First-principles data

Calculations on tetragonal (P42/nmc) Hf₀.₅Zr₀.₅O₂ doped with Sc on 6.25% of the cation sites, with compensating vacancies on 1.56% and uncompensated vacancies on 3.12% of the O sites (stress-free, Hf₁₅Zr₁₅Sc₂O₆₁ SQS supercell, one configuration) with HSE06 (remark: not checked against measurements; the tetragonal cell is distorted, and is tetragonal only on average) yield a mean optical permittivity of 4.87.
With PBEsol, we obtain for polar orthorhombic (Pca21) ZrO2 with Ga on 12.5% of the cation sites and Ta on 12.5% of the cation sites (stress-free, one quasi-random Zr24Ga4Ta4O64 cell) (remark: not checked against measurements) a mean optical permittivity of 5.50.